Simulation summary

Task: estimate the DFT-r2SCAN result for CaRh3Cu2 (space group P6/mmm, No. 191).
Answer: computed band gap 0.00 eV

Task: estimate the r²SCAN shifted to the HSE06 gap result for Ba6Fe25S27 (space group P-4m2, No. 115).
Answer: ordinary refractive index at 589 nm 3.15 and c-axis refractive index at 589 nm 2.24

Task: estimate the DFT-r2SCAN result for Rb8ThMo6O24 (space group C2/c).
Answer: mean Bader atomic volume of rubidium 25.1 Å³, mean Bader atomic volume of thorium 17.4 Å³, mean Bader atomic volume of molybdenum 11.2 Å³ and mean Bader atomic volume of oxygen 17.7 Å³

Q: What does DFT-HSE06 give for KNa2HfCl8 (space group P2/m, No. 10)?
A: The computed band gap is 1.71 eV.

Task: estimate the DFT-r2SCAN result for CaLa2Ag3 (space group P4/mmm, No. 123).
Answer: lightness (L*) 77, CIE 1976 a* coordinate -1, b* 9 and CIELAB chroma C* 9

Q: What does r²SCAN+rVV10 give for C12H5Cl5 (space group P-1, No. 2)?
A: The electron band mass is 2.60 m_e.

Task: estimate the r²SCAN+rVV10 result for La2OCl3 (space group C2/m, No. 12).
Answer: O-site V_zz 1.10 ×10²¹ V/m², O-site field-gradient asymmetry parameter 0.99, absolute value of eQV_zz/h at the oxygen nucleus 0.681 MHz and highest pure quadrupole resonance frequency of oxygen 0.181 MHz

Task: estimate the DFT-r2SCAN result for ThAg2 (space group P6/mmm, No. 191).
Answer: optical absorption per unit volume of a small spherical particle in water between 400 and 700 nm 23 μm²/μm³ and optical absorption per unit volume of a small spherical particle in water between 700 and 1350 nm 3.3 μm²/μm³